Computed values

DFT-HSE06 predicts that AlInB8P6Sb4 (space group Pm, monoclinic) (uniaxial strain ∥ [010]: -2%) has a longest Sb bond length in the first coordination shell of 2.251 Å and a ⟨ε⊥⟩ of 0.333 %.
DFT-PBEsol predicts that MnFeCoNi (space group R3m) (+4.5% biaxial strain in the (0001) plane) has a lattice strain perpendicular to the (0001) planes of -2.103 %.
PET-OMat-S (machine-learned potential) predicts that Cs2AuAs (space group Cmcm, orthorhombic) has a lowest optical phonon frequency at Γ (imaginary shown as negative) of 18.52 cm⁻¹.
DFT-r2SCAN gives WRu4NiAl2 (space group R-3m) (+2.4% biaxial strain in the (10-10) plane) a lattice strain perpendicular to the (10-10) planes of -1.739 %.